DFT results

According to PBE, the (100) facet of FeCoNi [Imm2] (thickness t = 6.2 Å) has a density of states within about 0.2 eV of the Fermi level of 1.173 states/eV per atom, a spin polarisation near the Fermi level of -72.01 % and a largest spin moment on one atom of 2.929 μB.
At the PBE level, the (110) facet of CuSn4 [Ccce] (thickness t = 11.1 Å) (remark: doubtful: it includes the strain energy of another functional's geometry) shows a surface energy of 0.40 J/m2.
According to PBEsol, ordered Cs0.5Rb0.5KSe3 [Cm] has a mean distance from Rb to its 7 nearest neighbours of 3.429 Å and a mean distance from Cs to its 7 nearest neighbours of 3.521 Å.
According to PBE, ordered CdTe0.75Se0.125S0.125 [F-43m] has a hole mass (harmonic mean over directions) of 0.128 m_e and an energy of mixing from Cd4Te3Se and Cd4Te3S in the P-43m structure of 0.669 meV/atom.
At the PBEsol level, the (010) facet of Sn2SiGe3 [Cm] (8.5 Å slab, dangling bonds saturated with H) shows an ionization potential of 4.59 eV.
According to TPSS, Y3BiO4S2 [Amm2] has an electron effective mass of 1.03 m_e.
At the PBEsol level, neutral interstitial O in RuB2 (ruthenium diboride) [Pmmn] (24-atom supercell, B-rich conditions) shows a formation energy of 1.16 eV.
At the PBEsol level, the (100) facet of IrCo6 [C2/m] (thickness t = 12.4 Å) shows a surface energy of 2.56 J/m2.
At the PBEsol level, neutral Mn on the Bi site (6-fold site) in MnBi2Se4 [P-1] (supercell size: 28 atoms) (remark: not the ground state) shows a mean outward shift of the defect site's first shell of neighbours of -0.218 Å and a largest shift of a host atom of 0.310 Å.
At the PBE level, rutile tin(IV) oxide shows a calculated smallest direct gap of 1.075 eV. When it is measured, the band gap is 3.7 eV (n-type).
At the LDA level, an atomically thin sheet of ordered W0.5Mo0.5SSe [Cm] (1L) shows an electron affinity of 4.01 eV.
At the rev-vdW-DF2 level, an Y dopant on a Zr site in D023 zirconium trialuminide (12.5% Y doping) shows a density of states within about 0.4 eV of the Fermi level of 0.260 states/eV per atom.